When MoCl5 adsorbed on a full inhibitor layer of hexafluoroacetylacetone (enol) (bound by Hhfac → C5HO2F6* + ½ H2; 2.0 per nm²) on bare W(110) surface (surface cell area 1.48 nm², p = 10 Pa) is calculated with transition-state theory on optB88-vdW//r2SCAN+rVV10 (remark: not checked against measurements; with estimated vibrations), the log₁₀ of the equilibrium fractional surface coverage of the undissociated molecule at 400 °C, reactions excluded is 0.0.